Crystal  Space group  Case  Method  Remark  Result  experiment
Fe2Ge3  P-4c2  Bi_Ge (5-fold site), on 1 of 24 sublattice sites  r²SCAN  doubtful  net spin magnetic moment per cell 0.150 Bohr magnetons; largest local spin magnetic moment μ_spin 2.021 Bohr magnetons  -
SnGe13  Cm  neutral Ge vacancy (site 3 of 13), 42-atom cell, Ge-rich  PET-OMat-S (machine-learned potential)  -  energy of formation 2.27 eV  -
scheelite VScO4(101) surface  -  thickness t = 8.8 Å  GGA-PBEsol  -  specific surface energy 0.83 J/m^2  -
Al3InPAs3(11-20) surface  R3m  thickness t = 10.1 Å  GGA-PBEsol  -  specific surface energy 0.77 J/m^2  -
MgSiO3 post-perovskite  Cmcm  Nb substituting for Mg, 1 in 12  HSE  -  calculated width of the largest electronic gap close to E_F 4.373 eV; calculated highest occupied to lowest unoccupied eigenvalue gap 2.240 eV; net spin magnetic moment per cell 1 Bohr magnetons; largest local spin magnetic moment μ_spin 0.595 Bohr magnetons  undoped MgSiO3 (enstatite, Pbca): band gap 8.8 eV (300 K, normal-incidence specular reflectance)
Nb5Ta2(110) surface  I4/mmm  thickness t = 4.6 Å  N12  -  work function 4.21 eV  -
In2Ti6N  P-3m1  -  r²SCAN+D3(BJ)-ATM  -  volume 16.0 Å³ per atom  -
AgSrGe3  I4mm  -  GGA-PBEsol  -  volume 21.4 Å³ per atom  -
TiSi(010) surface  Cmmm  thickness t = 10.3 Å  DFT-LDA  doubtful: it includes the strain energy of another functional's geometry  specific surface energy 1.55 J/m^2  -
In8Cu4Ca  C2/m  V_Cu (q = 0), cell size N_atoms = 26  DFT-LDA  -  N(E) within ~0.4 eV of E_F 0.353 states/eV per atom  -
chalcopyrite ZnSiN2  -  -  HSE  -  volume 10.3 Å³ per atom  -
Ti3In3Al2  P-62m  -  r²SCAN+rVV10  -  formation enthalpy -0.28 eV/atom  -
Hf3TiS2Se6  C2  -  PET-OMAD-S+D3(BJ) (machine-learned potential)  -  bulk modulus K 45 GPa  -
Mo6SbAs  Pm-3  -  RPA@r²SCAN  -  formation enthalpy 0.01 eV/atom  -
Al4PAsSb2  P3m1  -  DFT-LDA  doubtful: the gap is so narrow that the bands may be inverted  CBM effective mass 0.20 mₑ  -
K2AuIBr4  C2/m  -  HSE  -  CBM effective mass 0.20 mₑ  -
orthorhombic TaLaO4  -  Ba_La, on 1 of 4 sublattice sites  r²SCAN  -  unit-cell parameter a 3.964 angstrom; b 14.68 angstrom; c-axis lattice parameter 5.754 angstrom; average distance from the impurity site to the 9 nearest atoms 2.810 angstrom; volumetric strain based on volume per atom 1.935 %  -
Cu6TaTi2  P6/mmm  -  r²SCAN  -  unit-cell parameter a 7.313 angstrom; c-axis lattice parameter 2.558 angstrom; crystal density 9.221 g/cm3; nearest-neighbor distance averaged over all atoms 2.464 angstrom; closest atom–atom distance 2.417 angstrom  -
Tl2CuAgCl6  I4/mmm  -  r²SCAN  -  unit-cell parameter a 6.933 angstrom; c-axis lattice parameter 10.26 angstrom; crystal density 5.339 g/cm3; nearest-neighbor distance averaged over all atoms 2.556 angstrom; closest atom–atom distance 2.264 angstrom  -
AgRuF6  P-31c  Co_Ru, on 1 of 6 sublattice sites  r²SCAN  -  substitution energy 1.37 eV  -
wurtzite AlN  -  Sb_Al, on 1 of 36 sublattice sites  r²SCAN+D3(BJ)  -  substitution energy 7.29 eV  -
YRh4CuGa2  P4/mmm  Sn substituting for Ga (14-fold site), 1 in 8  HSE  doubtful: it includes the strain energy of another functional's geometry  substitution energy -0.26 eV  -
PdAuSn6Sb2  -  (100) film, about 12 Å thick (on the ordered crystal's own axes), with Bi for the outermost Sn  GGA-PBEsol  -  N(E) within ~0.2 eV of E_F 0.507 states/eV per atom  -
HfSHBr  -  Nb_Hf in a sheet, on 1 of 9 sublattice sites  r²SCAN  -  net spin magnetic moment per cell 1 Bohr magnetons; largest local spin magnetic moment μ_spin 0.692 Bohr magnetons  -